## amorphous HfO₂ with 6.7 OH/nm², reaction O-H* + HfCp2Cl2 → O-Hf(C5H5)Cl2* + CpH (HfCp2Cl2 = dichlorobis(cyclopentadienyl)hafnium) at a full inhibitor layer of butanethiol (bound by BuSH + OH* → C4H9S* + H2O; 3.3 per nm²), 1.19 nm² cell, gas at 10 Pa
transition-state theory on rev-vdW-DF2//r2SCAN+rVV10 results
remark: not checked against measurements; a surface atom is drawn up, over an unknown barrier; from a constrained structure, not a true saddle; one patch of a glass that a learned potential made; with estimated vibrations
log10 of the rate constant of the reaction from the adsorbed state in s⁻¹ (250 °C): -9.8

## bare W(110), reaction [C2H6N]* + HfCpCl3 → Cl* + [C2H6N]Hf(C5H5)Cl2 (HfCpCl3 = trichloro(cyclopentadienyl)hafnium) at a full inhibitor layer of bis(dimethylamino)dimethylsilane (bound by SiMe2(NMe2)2 → SiC4H12N* + C2H6N*; 1.3 per nm²), 1.48 nm² cell, gas at 10 Pa
transition-state theory on rev-vdW-DF2//r2SCAN+rVV10 results
remark: not checked against measurements; a higher saddle may lie on the way; from a constrained structure, not a true saddle; the top may be a constrained point on the way into the layer; with estimated vibrations
log10 of the rate constant of the reaction from the adsorbed state in s⁻¹ (250 °C): -6.1

## amorphous SiO₂ with 4.1 OH/nm², reaction O-H* + Ru(PhEt)(Et-chd) → O-Ru(PhEt)(Et-chd·H)* (Ru(PhEt)(Et-chd) = (1-ethyl-1,4-cyclohexadiene)(ethylbenzene)ruthenium) at a full inhibitor layer of butylphosphonic acid (bound by BuPO3H2 + OH* → PC4H10O3* + H2O; 3.4 per nm²), 1.45 nm² cell, gas at 10 Pa
transition-state theory on optB88-vdW//r2SCAN+rVV10 results
remark: not checked against measurements; a structure isn't fully relaxed; from a constrained structure, not a true saddle; one patch of a glass that a learned potential made; the slab has a lower form; with estimated vibrations
log10 of the rate constant of the reaction from the adsorbed state in s⁻¹ (250 °C): -48.1

## amorphous Si3N4 with 4.3 NH2 and 4.3 NH per nm², reaction N-H* + Ru(EtCp)(NC4H4) → N-Ru(NC4H4)* + EtCpH (Ru(EtCp)(NC4H4) = (ethylcyclopentadienyl)(pyrrolyl)ruthenium), 1.16 nm² cell, gas at 10 Pa
transition-state theory on optB88-vdW//r2SCAN+rVV10 results
remark: r2SCAN+rVV10 missed its lab check on sticking probabilities; its edge-sharing tetrahedra may be unusually reactive; one patch of a glass that a learned potential made; the slab has a lower form; with estimated vibrations
log10 of the rate constant of the reaction from the adsorbed state in s⁻¹ (250 °C): -4.9